With HSE06 ΔSCF, we obtain for a Si atom (bonded to 3 O at 1.63 to 1.64 Å and 1 Si at 2.56 Å; 1.4 Å from the defect's centre; 4.1 Å into the amorphous SiO2 from the interface at the C face (000-1) of 4H-SiC) at an O vacancy (charge 0; 5.4 Å into the amorphous SiO2 from the interface at the C face (000-1) of 4H-SiC) in a stack of nitrided SiO2 on the polar faces of 4H-SiC (remark: atoms' shifts narrowly missed their lab check; one small model of the interface; the frozen core made Si's shifts 12% too large in test molecules; includes this model's interface dipole) a Si 2p core-level shift relative to the mean binding energy inside defect-free 4H-SiC of 1.97 eV. Calculations on a Si atom (bonded to 3 O at 1.61 to 1.63 Å and 1 Si at 2.48 Å; 1.2 Å from the defect's centre; 2.1 Å into the amorphous SiO2 from the interface) at an O vacancy (charge 0; 1.0 Å into the amorphous SiO2 from the interface) in a stack of SiO2 on (111)-oriented Si with HSE06 ΔSCF (remark: atoms' shifts narrowly missed their lab check; one small model of the interface; the frozen core made Si's shifts 12% too large in test molecules; includes this model's interface dipole) yield a Si 2p core-level shift relative to the mean binding energy inside defect-free Si of 2.89 eV. With HSE06 ΔSCF, we obtain for a Si atom (bonded to 1 O at 1.68 Å and 3 Si at 2.33 to 2.44 Å; bonded to the added O; 0.9 Å into the Si from the interface) at a Si dangling bond (backed by three Si, a model of the Pb1 centre) with added O (charge +1; 0.5 Å into the Si from the interface) in a stack of Si4O5N2 on (001)-oriented Si (remark: atoms' shifts narrowly missed their lab check; one small model of the interface; the frozen core made Si's shifts 12% too large in test molecules) a Si 2p core-level shift relative to the mean binding energy inside defect-free Si of 1.50 eV. With PBEsol ΔSCF on HSE06 geometries, we obtain for a Si atom (bonded to 1 S at 2.11 Å, 2 Ge at 2.34 Å and 1 Si at 2.42 Å; bonded to the added S; 0.9 Å into the Si0.75Ge0.25 from the Si0.75Ge0.25/SiO2 interface at the channel's lower face) at a Si dangling bond (backed by two Ge and one Si) with added S (charge -1; 0.2 Å into the Si0.75Ge0.25 from the Si0.75Ge0.25/SiO2 interface at the channel's lower face) in a stack of HfO2/SiO2 bilayer on (001)-oriented Si0.75Ge0.25 epitaxially strained to the Si lattice (remark: atoms' shifts narrowly missed their lab check; one small model of the interface; the alloy is an ordered stand-in; the frozen core made Si's shifts 12% too large in test molecules) a shift in the silicon 2p core-electron binding energy from its mean inside the pristine Si0.75Ge0.25 of 0.31 eV, an initial-state (IS) core-level shift ΔEIS of Si 2p, with the mean binding energy inside the defect-free Si0.75Ge0.25 taken as zero of 0.17 eV and a core-hole relaxation part of the Si 2p chemical shift with respect to the mean line inside the defect-free Si0.75Ge0.25 of 0.14 eV.